DFT results

gaseous Co(acac)(CO), name: (acetylacetonato)(carbonyl)cobalt / PBE0-D3(BJ)//ωB97X-D3(BJ) (remark: not checked against measurements; the double hybrid and the other functionals disagree) / vertical electron affinity: 0.38 eV / adiabatic electron affinity: 0.62 eV